AM05 run on monoclinic LaPdPt3Al3 intermetallic (space group P2/m, #10) (remark: doubtful: it includes the strain energy of another functional's geometry) finished: mixing energy relative to LaPt4Al3 and LaPd4Al3 in the R-3m structure = 18.21 meV per atom